Calculated properties

According to r2SCAN, an O atom (bonded to 1 Ga and 2 Zn; to 1 In, 1 Ga and 1 Zn without the defect; 3.83 Å from the defect) at an O vacancy holding one H (charge -1; as H on metal; the missing O was bonded to 1 In and 2 Ga; nearest metals Ga at 1.5 Å, Zn at 1.6 Å, Zn at 2.3 Å, Ga at 2.5 Å and Ga at 3.0 Å) in amorphous InGaZnO4 (remark: not checked against measurements; a learned potential made the glass; metals trap two of the electrons, and in HSE06 such forms are almost never as stable as charge +1; without the cell's charged background, about 0.2 eV higher per unit of positive charge; with the core hole its sign may differ) has an O 1s binding energy shift without final-state effects, relative to the O average in the defect-free film of -0.53 eV and an O 1s binding energy shift without final-state effects, relative to the same atom in the absence of the defect of 0.20 eV.
According to r2SCAN, an O atom (bonded to 3 In and 1 Zn; 3.98 Å from the defect) at an O vacancy (charge +2; the missing O was bonded to 3 In and 1 Ga; nearest metals Ga at 1.6 Å, In at 2.1 Å, In at 2.5 Å, In at 2.8 Å and In at 3.3 Å) in a-In–Ga–Zn–O with cation ratio In:Ga:Zn = 4:1:1 (remark: not checked against measurements; a learned potential made the glass; without the cell's charged background, about 0.2 eV higher per unit of positive charge; with the core hole its sign may differ) has an O 1s binding energy shift without final-state effects, relative to the O average in the defect-free film of 0.50 eV and an O 1s binding energy shift without final-state effects, relative to the same atom in the absence of the defect of -0.17 eV.
According to r2SCAN, an O atom (bonded to 3 In and 1 Ga; 2.85 Å from the defect) at an O vacancy holding two H (charge +2; as one H on metal and a hydroxyl; the missing O was bonded to 1 In and 2 Ga; nearest metals Ga at 1.6 Å, In at 2.1 Å, Ga at 2.7 Å, Ga at 3.0 Å and In at 3.2 Å) in amorphous oxide of In and Ga in the atomic ratio 1:1 (remark: not checked against measurements; a learned potential made the glass; without the cell's charged background, about 0.2 eV higher per unit of positive charge; with the core hole its sign may differ) has an O 1s binding energy shift without final-state effects, relative to the O average in the defect-free film of 0.50 eV and an O 1s binding energy shift without final-state effects, relative to the same atom in the absence of the defect of 0.11 eV.